DFT results

Q: What does CHGNet 0.3.0 (machine-learned potential) give for Ta2Co3Cu (space group R-3m) (under +6.75% shear between [0001] and [1-100])?
A: The lowest optical phonon at the zone centre (negative if imaginary) is -74.96 cm⁻¹.

Q: What does HSE06 give for AlScIn2N4 (space group Cmmm)?
A: The lowest optical phonon at the zone centre (negative if imaginary) is 88.92 cm⁻¹.